[DFT (PBEsol)] HfSi2N4 (space group Imma), Sb substituting for Si (4-fold site), 25% Sb: computed gap between filled and empty levels = 0.000 eV
[DFT (PBEsol)] GaAlSbBi (space group P3m1), under +0.75% of biaxial strain in the (0001) plane (on the ordered crystal's own axes): computed gap between filled and empty levels = 0.000 eV